| crystal | system | theory | minimum Cu-Si distance [Å] | minimum Cu-Co distance [Å] | Bader partial charge on the Cu solute [e] | increase in normal expansion over the pure, solute-free grain boundary [Å] |
|---|---|---|---|---|---|---|
| Cu_Si substitutional defect at the Σ3 (112)/[1-10] symmetric tilt GB in fluorite CoSi2 | 2.89 solutes per nm² of boundary | r2SCAN | 2.40 | 2.43 | -0.03 | -0.06 |